First-principles data

- amorphous layers of HfO$_{2}$ and SiO$_{2}$ between TiN(001) contacts with 1.7 × 10¹⁴ cm⁻² of additional oxygen, Hf atom (bonded to 5 O at 2.02 to 2.19 Å, 1 F at 2.14 Å and 1 N at 2.19 Å; bonded to the added F; 2.2 Å into the amorphous HfO2 from the electrode's outer plane) at interstitial F (1.8 Å into the amorphous HfO2 from the electrode's outer plane) in a stack: PBEsol ΔSCF on r2SCAN geometries (remark: atoms' shifts narrowly missed their lab check; one small model of the interface; includes a wider rearrangement of the stack; without the defect, a final state screened by an electron from the metal, up to 1 eV under the poorly screened one; a final state screened by an electron from the metal, up to 1 eV under the poorly screened one; the frozen core made Hf's shifts 21% too large in test molecules) core-level Hf 4f binding-energy shift (relative to the same atom without the defect) 0.43 eV, initial-state part of the Hf 4f shift (relative to the same atom without the defect) 0.36 eV, final-state (screening) part of the Hf 4f shift (relative to the same atom without the defect) 0.07 eV
- (010)-oriented monoclinic HfO$_{2}$ between two (001)-oriented TiN electrodes with O added at an areal density of 3.7 nm⁻², Hf atom (bonded to 5 O at 1.99 to 2.19 Å and 1 F at 2.02 Å; bonded to the added F; 3.6 Å into the monoclinic HfO2(010) from the electrode's outer plane) at interstitial F (2.6 Å into the monoclinic HfO2(010) from the electrode's outer plane) in a stack: r2SCAN ΔSCF (remark: atoms' shifts narrowly missed their lab check; one small model of the interface; includes a wider rearrangement of the stack; the shift's zero is unsure by a few tenths of an eV; the frozen core made Hf's shifts 21% too large in test molecules) core-level Hf 4f binding-energy shift (relative to the mean line 3 to 5.5 Å from the metal in the monoclinic HfO2(010) without the defect) -0.43 eV
- monoclinic HfO$_{2}$(001)/amorphous SiO$_{2}$ stack, Hf atom (bonded to 6 O at 2.00 to 2.18 Å; 2.5 Å from the defect's centre; 1.6 Å into the monoclinic HfO2 from the interface) at an O vacancy (charge 0; 0.2 Å into the monoclinic HfO2 from the interface) in a stack: HSE06 ΔSCF (remark: atoms' shifts narrowly missed their lab check; one small model of the interface; the frozen core made Hf's shifts 21% too large in test molecules) core-level Hf 4f binding-energy shift (relative to the mean line inside the monoclinic HfO2 without the defect) -0.05 eV
- a-HfO$_{2}$ on a-In$_{2}$O$_{3}$, Hf atom (bonded to 7 O at 2.04 to 2.36 Å; 0.7 Å into the amorphous HfO2 from the interface) in a stack: HSE06 ΔSCF (remark: atoms' shifts narrowly missed their lab check; one small model of the interface; the frozen core made Hf's shifts 21% too large in test molecules) core-level Hf 4f binding-energy shift (relative to the mean line inside the amorphous HfO2) 0.05 eV